At the HSE06-D3(BJ) on r²SCAN+rVV10 geometries level, one Xe atom on free-standing monolayer h-BN with a 13-atom hole (the three rings about one B) whose 9 rim atoms each carry one H (remark: r2SCAN+rVV10 missed its lab check on the few such cases measured; partly strain, at r2SCAN+rVV10's lattice constant) shows a through-plane migration barrier (physisorbed state → TS) of 0.10 eV.
According to DFT (PBEsol), the [1$\bar{1}$0] step on the (110) surface of MoSi$_2$ (C11b structure, unreconstructed single-layer step on the vicinal (3 3 $\bar{2}$) surface, 11.7 Å terraces, second-lowest-energy edge termination (PBEsol, midway chemical potentials), least-coordinated atom Si with 5 neighbours, stoichiometric, for the Si atom with 5 neighbours within 3.13 Å) has a z − z$_{bulk}$ (z along the outward normal of the vicinal surface) of 0.06 Å and an average bond length change relative to bulk of -1.3 %.